DFT results

rev-vdW-DF2 gives the band of the Si-O stretch of OH bonded to Si (mixed with the motion of the slab's own bonds; one mode per cell) at the reacting site before the step O-HfCl3* + H2Se → O-HfCl2(SeH)* + HCl (earlier: HfCl4 binds at O-H and loses Cl as HCl) on α-cristobalite SiO2(101) slab bearing 4.9 single silanols (≡Si-OH) per square nanometer of surface (1.6 nm² cell) (remark: such values missed their lab check in r2SCAN+rVV10) a vibrational frequency in the harmonic approximation of 946 cm-1.